Simulation summary

Calculations on the Fe-Be pair (Fe_{Ga}–Be_{i}) in gallium nitride (GaN) (charge +1, Cs symmetry, local vibrational mode: the highest of 7) with PBEsol at r2SCAN's lattice yield a harmonic vibrational frequency of 907 1/cm.
With r2SCAN+rVV10, we obtain for a short-circuited TiN(111)/Hf0.5Zr0.5O2(001)/TiN(111) capacitor with a polar Pca2_1 film and N-terminated electrodes (8 cation planes, ordered alloy model, TiN in the rock-salt structure strained to fit the film, abrupt interfaces with a single polar domain, P counted from cubic fluorite, 1/2 O taken out for each outermost cation at the top interface, polarized toward the top interface) (remark: the same calculation in HSE06 missed its lab check; an electrode reconstructed) an electron Schottky barrier height with polarization pointing away from the interface of 2.51 eV, an electron Schottky barrier height with polarization pointing toward the interface of 2.67 eV, a hole Schottky barrier height with polarization pointing away from the interface of 2.13 eV and a hole Schottky barrier height with polarization pointing toward the interface of 1.96 eV.